First-principles data

Cu2 Te2 Tl1 (I4/mmm), neutral copper on the thallium site, 25-atom simulation cell, with respect to the elemental phases / rSCAN (remark: doubtful: it includes the strain energy of another functional's geometry) / formation enthalpy 1.5 eV
Cd1 O4 Zn3 (Cm), neutral vacant cadmium site (site 2 of 2), 32-atom simulation cell, with respect to the elemental phases / MACE-MPA-0 (machine-learned potential) / formation enthalpy 3.7 eV
Al1 Cu1 (P-1), neutral vacant aluminum site (next to 3 Al and 8 Cu), supercell of 30 atoms, under aluminum-rich conditions / GGA-PBE / formation enthalpy 1.5 eV
Al1 Ga2 In1 O6 (R3), neutral vacant indium site, 40-atom simulation cell, with respect to the elemental phases / SevenNet-0 (machine-learned potential) / formation enthalpy 7.3 eV
Ge3N4 (trigermanium tetranitride) (P31c), neutral vacant germanium site (site 1 of 2), supercell of 28 atoms, under nitrogen-rich conditions / r²SCAN / formation enthalpy 9.0 eV
Pt1 Si1 V1 (F-43m), neutral vacant silicon site, 24-atom simulation cell, with respect to the elemental phases / GGA-PBEsol / formation enthalpy 2.5 eV
Au1 Li1 Zn2 (Fm-3m), neutral gold on the lithium site, 32-atom simulation cell, with respect to the elemental phases / GGA-PBE / formation enthalpy 0.8 eV
Ti2CSn MAX phase (P63/mmc), neutral Ti interstitial, 32-atom cell, from the pure elements / r2SCAN+rVV10 (remark: doubtful: it includes the strain energy of another functional's geometry) / formation enthalpy 5.7 eV
Si6 Ta1 W2 (C2/m), neutral vacant silicon site (next to 5 Si and 5 W), 27-atom simulation cell, with respect to the elemental phases / MACE-MPA-0 (machine-learned potential) / formation enthalpy 1.9 eV
C15 ZrV2 (Fd-3m), neutral Zr-on-V antisite, 24-atom cell, V-rich / AM05 (remark: doubtful: it includes the strain energy of another functional's geometry) / formation enthalpy 0.2 eV
WO3 (tungstia) (P4/nmm), neutral vacant tungsten site, supercell of 32 atoms, under tungsten-rich conditions / GGA-PBEsol (remark: doubtful: it includes the strain energy of another functional's geometry) / formation enthalpy 17.3 eV
L12 AuCu3, neutral vacant copper site, supercell of 32 atoms, under copper-rich conditions / MACE-MPA-0 (machine-learned potential) / formation enthalpy 0.7 eV
monoclinic hafnium(IV) oxide, neutral vacant oxygen site (4-fold site), supercell of 24 atoms, under oxygen-rich conditions / GGA-PBEsol (remark: doubtful: it includes the strain energy of another functional's geometry) / formation enthalpy 6.6 eV
Nb1 O8 Ta1 Y2 (C2), neutral vacant oxygen site (site 1 of 4), 24-atom simulation cell, with respect to the elemental phases / SCAN (remark: doubtful: it includes the strain energy of another functional's geometry) / formation enthalpy 6.1 eV
LaYTa2O8 (P2), neutral Ta interstitial, 24-atom cell, from the pure elements / revTPSS (remark: doubtful: it includes the strain energy of another functional's geometry) / formation enthalpy 4.6 eV
2H-barium cobaltate, neutral vacant barium site, 30-atom simulation cell, with respect to the elemental phases / r²SCAN / formation enthalpy 8.7 eV